DFT results

## bare monoclinic HfO2(-111), reaction SiH3(NSi2H6) → SiH3* + NSi2H6* (dissociative adsorption), 1.31 nm² cell
HSE06-D3(BJ)//r2SCAN+rVV10 results
theoretical gap of the thin slab with its surface states (before the step): 5.62 eV
highest occupied level of the slab (before the step, relative to vacuum): -7.55 eV
lowest unoccupied level of the slab (before the step, relative to vacuum): -1.94 eV
theoretical gap of the thin slab with its surface states (at the transition state): 4.56 eV
theoretical gap of the thin slab with its surface states (with the products adsorbed): 5.05 eV

## dimerized Si(100) (2×1) with a single F chemisorbed on every dimer atom, one impact of a neutral 50 eV Ar atom, incident along the surface normal, impact point 0.1 Å from the centre of the widest gap among the topmost atoms, path 1.89 Å from Si at 1.2 Å below the top and 0.15 Å from Si at 2.5 Å below the top, substrate at 0 K, snapshot at maximum force on the projectile
r2SCAN+rVV10 on r2SCAN geometries results
remark: not checked against measurements; one trajectory, not a mean
potential energy (relative to the slab at rest and the projectile far away): 24.05 eV

## 3C-carborundum, Cr on the Si site (CrSi), spin-polarized, total moment 1 μB at charge state +1 and 2 μB at charge state 0
r²SCAN results
remark: this method missed its lab check
transition level above valence band (+1/0): 0.08 eV
transition level below conduction band (+1/0): 1.65 eV
measured: SiC (4H, P63mc): defect level below the conduction band = 0.74 eV (for Cr, donor); SiC (6H, P63mc): defect level below the conduction band = 0.54 eV (for Cr, donor)

## P42/nmc tetragonal HfO2 containing 12.5% aluminum and 6.25% molybdenum on the metal sites, fully relaxed Hf26Al4Mo2O64 supercell, one special quasi-random structure
HSE06 results
remark: not checked against measurements; the tetragonal cell is distorted, and is tetragonal only on average
shortest edge of the pseudocubic cell: 5.015 Å
middle edge of the pseudocubic cell: 5.044 Å
longest edge of the pseudocubic cell: 5.221 Å

## bare AlN(10-10) surface, ordered monolayer of the phosphonic acid C6H7O3P (R-PO(OH)2 → RPO3H* + H*, R = phenyl, H* on a surface anion), molecules packed at 4.32 per nm², 2 to a cell
BEEF-vdW on rev-vdW-DF2 geometries results
remark: not checked against measurements; protons moved, so the layer isn't quite the equation's product; the molecules pull a cation off the surface, and may etch it
reaction energy per molecule (from the uncoated surface and the gas, negative if favourable): -5.53 eV

## dehydrated amorphous SiO2 surface exposing strained silicon atoms and bearing 1.4 free OH groups per square nanometer, C atom (bonded to H, C and N; one of 2 alike) of intact adsorbed imidazole, adsorbed at an areal density of 0.69/nm²
HSE06 ΔSCF on r2SCAN+rVV10 geometries results
remark: not checked against measurements; one small patch, and a learned potential made the glass; the surface is metastable, as it has a lower form
core-level C 1s binding-energy shift (relative to C bonded to H, C and N in gaseous imidazole, a mean over 2 such atoms): 1.62 eV

## zirconium(IV) silicate [I41/amd], interstitial Ta diffusion, path: the lowest for long-range travel along one line, charge +2
HSE06 results
remark: the supercell may bias an open shell's anisotropy; not checked against measurements
slope of the migration barrier with tensile biaxial strain in the (001) plane: -125 meV/%
slope of the migration barrier with tensile strain under uniaxial stress along [100] (minimum over orientations): -63 meV/%
slope of the migration barrier with tensile strain under uniaxial stress along [100] (maximum over orientations): -56 meV/%

## pentatitanium trisilicide [P63/mcm], vanadium in an interstitial position
RPBE on r2SCAN geometries results
remark: not checked against measurements
solution energy (against bulk V): 2.45 eV

## N dangling bond (backed by two Si) with Se in place of the N near the interface of Si3N4 on the polar faces of GaN, 5.4 Å into amorphous Si3N4 from interface 1 (Ga face, (0001), of GaN)
HSE06 results
remark: one site in one model; a metastable level; this method missed its lab check
transition level above valence band of GaN (+1/0): 1.12 eV

## Al(CH3)3(a) → Al(CH3)2(a) + CH3(a) on Al-terminated Al3Ti(110) with 3.6 adsorbed N(CH3)2 per nm², slab area 1.4 × 10⁻¹⁴ cm² per cell
harmonic transition-state theory on RPBE//rev-vdW-DF2 results
remark: the layer rearranges into a higher form than its reference, and a lower one may exist; an adsorbed state may be short-lived; the barrier may be far too high, as the top wasn't joined to the reactant; no saddle, as the path falls straight to the products; further bonds break past the saddle
log10 of the backward rate constant in s⁻¹ (300 °C, per site at unit coverages): 3.1

## MgCl2(10-14), reaction Mg* + 2 Cl* + 2 H2O(g) → Mg vacancy + Mg(OH)2(g) + 2 HCl(g) at a top Mg atom (originally bonded to 5 Cl), 1.56 nm² cell
r2SCAN+rVV10 results
remark: this method missed its lab check on which materials etch
overall reaction energy per atom removed: 5.15 eV

## a shorted capacitor of polar (Pca21) HfO2 (001) between W(110) electrodes, 8 cation planes thick, bcc W strained to fit the film, abrupt single-domain model, polarization counted from cubic fluorite, with 1/2 O added and 1/2 H added for each outermost cation at its top interface, polarized away from the top interface, at the interface that the polarization points away from
r2SCAN+rVV10 results
remark: not checked against measurements
greatest height of the film's O beyond its outermost cations: 1.81 Å